DFT results

- monoclinic La3Tl3S3TeSe2 (Cm, #8), +3.6% shear strain between [100] and [010]: r2SCAN+rVV10 energy relative to the unstrained cell 3.068 meV/atom, shear stress 0.875 GPa
- Co2NiAl (P4/mmm), -3% uniaxial strain along [110], other dimensions held: HSE03 calculated band gap 0.00 eV
- tetragonal LiCd2InTe4 (I-42m, #121): PBEsol mean electron effective mass 0.12 electron masses
- wurtzite ZnS (P63mc), +1.5% shear strain between [0001] and [11-20]: HSE06 calculated smallest direct gap 3.444 eV [expt.: unstrained ZnS (2H, P63mc): band gap = 3.91 eV (2 K, gap at Gamma)]